With DFT-r2SCAN, we obtain for Ta2BP (space group #194) a mean imaginary dielectric constant ε₂ due to interband transitions at wavelengths of 800 to 2500 nm of 33.